* tetragonal Sc₂CuGa₂ (P4/mbm, tetragonal), neutral antisite Ga on the Cu sublattice (Ga_Cu), 30 atoms/cell: GGA-PBEsol density of states within about 0.4 eV of the Fermi level 0.583 states/eV per atom